{"compound": "triclinic C14H13N3O4S2", "space_group": "P-1, #2", "method": "r2SCAN+rVV10", "dNN(O–S) [Å]": 1.44, "dNN(C–S) [Å]": 1.73}
{"compound": "Sc3Ni8Bi", "space_group": "P3m1", "method": "r2SCAN meta-GGA", "N_3d(EF) of Sc in states/(eV·Sc atom)": 0.41, "N_3d(EF) of Ni in states/(eV·Ni atom)": 0.62, "N_6s(EF) of Bi in states/(eV·Bi atom)": 0.025, "N_6p(EF) of Bi in states/(eV·Bi atom)": 0.42}
{"compound": "tetragonal BaCu2CdF8", "space_group": "I422, #97", "method": "r2SCAN+U", "energy above hull (E_hull) [meV atom⁻¹]": 35, "density ρ [g cm⁻³]": 5.19}
{"compound": "monoclinic SrBiSb", "space_group": "P21/m, #11", "method": "r2SCAN+rVV10", "⟨V_Bader⟩(Sr) [Å^3]": 20.4, "⟨V_Bader⟩(Bi) [Å^3]": 38.2, "⟨V_Bader⟩(Sb) [Å^3]": 39.3}
{"compound": "triclinic Tl2SnS3", "space_group": "P-1, #2", "method": "r2SCAN+rVV10", "calculated band gap [eV]": 1.9, "measured": "Tl2SnS3 (monoclinic, C2/m): band gap = 1.44 eV"}
{"compound": "tetragonal Bi3O4At", "space_group": "P4/mmm, #123", "method": "r2SCAN meta-GGA", "energy above hull (E_hull) [meV atom⁻¹]": 26, "density ρ [g cm⁻³]": 9.47, "energy of formation including the spin-orbit interaction [eV per atom]": -0.973}
{"compound": "BiAuO2", "space_group": "C2/m", "method": "r2SCAN meta-GGA", "valence-band separation Ev1 − Ev2 [eV]": 0.06}
{"compound": "hexagonal SrCuSb", "space_group": "P-6m2, #187", "method": "HSE06 hybrid DFT", "calculated band gap with SOC [eV]": 0.00}
{"compound": "PtAlTeO6", "space_group": "P42nm", "method": "r2SCAN meta-GGA", "Fermi-level density of states g(EF) in the presence of SOC [per eV per atom]": 0.27}
{"compound": "monoclinic Ba2PmAg5S6", "space_group": "C2/m, #12", "method": "HSE06 hybrid DFT", "remark": "4f levels left out", "calculated direct band gap [eV]": 2.32}
{"compound": "rhombohedral Li2BaAl2Ge2", "space_group": "R-3m, #166", "method": "r2SCAN meta-GGA", "occupation n_4p per Ge atom": 3.5, "germanium 4p band centre (filled states only, Fermi level at zero) [eV]": -2.90}
{"compound": "tetragonal MoPt9Cu2", "space_group": "P4/mmm, #123", "method": "r2SCAN meta-GGA", "real part ε1 of the complex permittivity for 633 nm light": -19, "optical dielectric constant (imaginary part, 633 nm)": 32}
{"compound": "rhombohedral Y4Rh2Au", "space_group": "R-3m, #166", "method": "r2SCAN meta-GGA", "N_4d(EF) of Y in states/(eV·Y atom)": 0.59, "N_4d(EF) of Rh in states/(eV·Rh atom)": 0.25, "N_5d(EF) of Au in states/(eV·Au atom)": 0.087}
{"compound": "orthorhombic LiZn2F5", "space_group": "Cmcm, #63", "method": "r2SCAN meta-GGA", "mean net atomic charge of Li from Bader analysis [e]": 0.92, "mean net atomic charge of Zn from Bader analysis [e]": 1.52, "mean net atomic charge of F from Bader analysis [e]": -0.79}
{"compound": "monoclinic C2H6O2N4", "space_group": "P21/c, #14", "method": "r2SCAN+rVV10 shifted to the HSE06 gap", "lowest photon energy with direct absorption coefficient α_dir ≥ 1 μm⁻¹ [eV]": 4.24, "calculated excess of the optical onset over the energy gap [eV]": 0.05, "lowest photon energy with direct absorption coefficient α_dir ≥ 10 μm⁻¹ [eV]": 4.36, "direct absorption coefficient at 589 nm [per μm]": 0.00, "maximum theoretical PV efficiency for a 0.5-micrometer-thick absorber (direct absorption only) [%]": 0.0}
{"compound": "orthorhombic Mo2NiIr", "space_group": "Pmm2, #25", "method": "r2SCAN meta-GGA", "Ni spin moment magnitude (with SOC) [μB]": 0.14, "net spin moment μS from a spin-orbit calculation [μB per formula unit]": 0.13}
{"compound": "tetragonal Mg2MoRh3", "space_group": "P4/mmm, #123", "method": "r2SCAN meta-GGA", "formation energy per atom [eV per atom]": -0.4}
{"compound": "orthorhombic HfTi5Ru6", "space_group": "Immm, #71", "method": "r2SCAN meta-GGA", "real part ε1 of the complex permittivity for 633 nm light": 23, "optical dielectric constant (imaginary part, 633 nm)": 37}
{"compound": "monoclinic Tl2Hg2ZrCl6", "space_group": "C2/m, #12", "method": "r2SCAN+rVV10", "occupation n_3p per Cl atom": 5.4, "normalized first moment of the occupied Cl 3p projected density of states about the VBM [eV]": -2.96}
{"compound": "Ti3TaIr2", "space_group": "P4/mmm", "method": "r2SCAN meta-GGA", "occupation n_3d per Ti atom": 2.8, "titanium 3d band centre (filled states only, Fermi level at zero) [eV]": -2.47, "occupation n_5d per Ta atom": 4.1, "tantalum 5d band centre (filled states only, Fermi level at zero) [eV]": -1.83, "occupation n_5d per Ir atom": 8.0, "iridium 5d band centre (filled states only, Fermi level at zero) [eV]": -3.88}
{"compound": "monoclinic Al5Si", "space_group": "Cm, #8", "method": "r2SCAN meta-GGA", "calculated band gap [eV]": 0.0}
{"compound": "monoclinic Ca3Zn2Ge4", "space_group": "C2/m, #12", "method": "r2SCAN meta-GGA", "resistivity–mean free path product along the worst axis [×10⁻¹⁶ Ω m²]": 76.7}
{"compound": "C13H10Ag3As2NO5", "space_group": "P-1", "method": "r2SCAN+rVV10 shifted to the HSE06 gap", "index of refraction at 589 nm for light polarized 34° from the c-axis": 1.84, "refractive index for 589 nm light polarised at an angle of 26° to the b-axis": 1.90, "index of refraction at 38° to the a-axis for a wavelength of 589 nm": 1.97}
{"compound": "orthorhombic Fe5Sb4", "space_group": "Imm2, #44", "method": "r2SCAN meta-GGA", "net magnetization [T]": 0.89, "spin polarization of the density of states at the Fermi level [%]": 27}
{"compound": "orthorhombic Ba4Cu2Si21", "space_group": "Ama2, #40", "method": "r2SCAN meta-GGA", "electronic DOS at the Fermi energy [per eV per atom]": 0.17}
{"compound": "Ag2NiGaF7 weberite", "method": "HSE06 hybrid DFT", "calculated direct band gap [eV]": 3.67}
{"compound": "Ca8Mg2Ni", "space_group": "C2/m", "method": "r2SCAN meta-GGA", "electronic DOS at the Fermi energy [per eV per atom]": 0.95}
{"compound": "hexagonal Sr2CuZn2P3", "space_group": "P63/mmc, #194", "method": "r2SCAN meta-GGA", "Vzz at the Sr nucleus [×10²¹ V/m²]": -2.18, "EFG asymmetry parameter η at the Sr site": 0.00, "Sr NQCC (absolute value) [MHz]": 16.1, "frequency of the uppermost Sr NQR line [MHz]": 2.68, "Vzz at the Cu nucleus [×10²¹ V/m²]": 12.4, "EFG asymmetry parameter η at the Cu site": 0.00}
{"compound": "triclinic C11H6AgNO4", "space_group": "P-1, #2", "method": "r2SCAN+rVV10", "elastic tensor component C44 [GPa]": 11.6, "elastic tensor component C55 [GPa]": 5.5, "elastic tensor component C66 [GPa]": 9.4, "elastic tensor component C14 [GPa]": -2.5, "elastic tensor component C15 [GPa]": -1.2, "elastic tensor component C16 [GPa]": 3.3}
{"compound": "VNi15Ge4", "space_group": "P4/mmm", "method": "r2SCAN meta-GGA", "intensity reflection coefficient at 450 nm [%]": 60, "intensity reflection coefficient at 550 nm [%]": 67, "intensity reflection coefficient at 633 nm [%]": 69, "intensity reflection coefficient at 650 nm [%]": 70}
{"compound": "monoclinic MgH2Se2O8", "space_group": "P21/c, #14", "method": "r2SCAN meta-GGA", "electron band mass [m₀]": 0.63}
{"compound": "cubic ScRhAgIn", "space_group": "F-43m, #216", "method": "r2SCAN meta-GGA", "absorption cross section per particle volume (C_abs/V) for a small sphere immersed in water, 400 to 700 nm [μm²/μm³]": 18, "absorption cross section per particle volume (C_abs/V) for a small sphere immersed in water, 700 to 1350 nm [μm²/μm³]": 8.1}